formula  symmetry  system  method  onset of strong absorption (10 per μm) [eV]  reflectance at 589 nm [%]  refractive index at 589 nm  extinction coefficient at 589 nm  refractive index at 193 nm  extinction coefficient at 193 nm  measured
rhombohedral BiAlBr$_6$  R$\bar{3}$, No. 148  -  DFT-HSE06  3.542  17.30  2.425  0.000  1.280  1.025  -
monoclinic Sb$_2$S$_3$  P2$_1$/m, No. 11  -  r2SCAN+D4  1.604  47.08  4.547  1.897  1.285  1.944  Sb2S3 (amorphous): refractive index 3.148 (at 633 nm, ellipsometry)
orthorhombic AgInTe$_2$  Pna2$_1$, No. 33  -  DFT-HSE06  2.226  29.30  3.321  0.344  1.708  2.216  AgInTe2 (chalcopyrite, I-42d): refractive index 3.4
MoO3-II  P21/m  +4.5% shear strain between [100] and [010]  DFT-r2SCAN  3.349  20.56  2.659  0.000  1.613  1.303  unstrained MoO3 (Pnma): refractive index 2.3
Pb3ZnSeTe3  P3m1  -  DFT-HSE06  2.116  31.65  3.510  0.446  1.153  2.073  -
InAl3As3P  Amm2  +4.5% shear strain between [100] and [001]  DFT-HSE06  3.150  26.74  3.142  0.019  1.930  2.808  -
tetragonal CsSrBi  P4/nmm, No. 129  pressure: 2 GPa  DFT-HSE06  2.374  26.77  3.141  0.091  1.129  1.098  -
orthorhombic SbInO$_3$  Pnma, No. 62  -  DFT-HSE06  3.590  15.96  2.330  0.000  2.603  1.107  -
Li4ZrS4  I-42m  -  DFT-r2SCAN  3.900  14.45  2.227  0.000  1.637  1.353  -
trigonal SiC  P3m1, No. 156  +1.5% shear deformation between [11$\bar{2}$0] and [0001]  mBJ  5.569  18.64  2.520  0.000  3.817  0.722  unstrained SiC (moissanite, P63mc): refractive index 2.69 (single crystal)
monoclinic BaZrGeO$_5$  C2/c, No. 15  -  N12-SX  6.570  9.046  1.860  0.000  2.445  0.099  -
rhombohedral BeZn$_3$TeS$_3$  R3m, No. 160  Cm atomic arrangement with 50% mixed pairs  DFT-PBEsol  3.191  23.30  2.864  0.074  2.081  2.515  -
monoclinic PNbO$_4$  C2/c, No. 15  -  DFT-r2SCAN  3.145  15.75  2.316  0.000  2.009  1.169  -
orthorhombic AgCNS  -  -  DFT-PBEsol  3.496  16.32  2.356  0.001  1.760  1.004  -
double perovskite Ba$_2$NiMoO$_6$  Fm$\bar{3}$m, No. 225  -  DFT-PBEsol  2.004  33.06  3.429  0.934  2.033  0.544  -
trigonal PbBeZn$_2$Te$_4$  P3m1, No. 156  -  BEEF-vdW  2.108  33.93  3.728  0.465  1.195  2.073  -
monoclinic AgGaOS  P2$_1$/c, No. 14  -  GAM  2.917  17.63  2.427  0.201  1.823  1.447  -
orthorhombic ordered Sc$_{0.25}$Al$_{0.75}$N  Amm2, No. 38  C2 ordered phase  TASK  5.208  12.98  2.127  0.000  2.427  0.952  -
trigonal Sn$_3$HfS$_3$Se$_5$  P3m1, No. 156  -1% biaxial strain parallel to (0001)  HLE17  2.055  32.80  3.600  0.518  2.054  2.254  -
B4BiAsSb2  Amm2  +1.6% biaxial strain in the (001) plane  B3PW91  3.431  29.65  3.390  0.042  2.639  3.472  -
La3Cu3Sb4  I-43d  -  DFT-HSE06  1.391  52.52  4.481  2.777  1.201  2.248  -
monoclinic Cu$_2$MnSiSSe$_3$  Cm, No. 8  -  DFT-PBEsol  1.746  36.82  3.699  1.158  2.171  1.738  -
monoclinic TiZr$_2$S$_5$Se  Cm, No. 8  -0.75% biaxial strain parallel to (001)  r2SCAN+D3(BJ)  1.452  40.05  3.630  1.669  1.988  1.913  -
trigonal MgIn$_2$SnO$_6$  P$\bar{3}$m1, No. 164  -  TASK  3.758  10.97  1.983  0.104  1.845  0.488  -
tetragonal NaCuBi$_2$O$_2$S$_2$  P$\bar{4}$m2, No. 115  -  revTPSS  2.147  34.93  3.849  0.387  1.681  2.086  -
ilmenite-type MgSiO$_3$  -  +1.5% biaxial strain parallel to (11$\bar{2}$0)  DFT-PBEsol  6.682  8.338  1.812  0.000  2.103  0.130  unstrained MgSiO3 (enstatite): refractive index 1.65 (approximate average index)
Sr4Zr3O10  I4/mmm  -  DFT-HSE06  5.814  10.55  1.962  0.000  2.594  0.427  -
trigonal Pb$_5$CdS$_3$Te$_3$  P3m1, No. 156  -  DFT-HSE06  1.653  50.94  5.546  1.539  1.188  1.578  -
tetragonal Hf$_4$O$_4$TeS$_3$  I4mm, No. 107  -  HSE06+D3(BJ)  3.242  24.49  2.959  0.035  2.502  1.578  -
rhombohedral AgBiSe$_2$  -  pressure: 3 GPa  DFT (LDA)  1.240  67.05  6.048  4.874  1.092  1.476  -
orthorhombic Ag$_2$CdSiSe$_4$  Pmn2$_1$, No. 31  -  evGW0@PBEsol  2.984  22.73  2.808  0.184  2.233  1.647  -
rhombohedral ScSiO  R$\bar{3}$m, No. 166  -  mBJ  1.696  34.47  3.617  0.873  1.830  1.871  -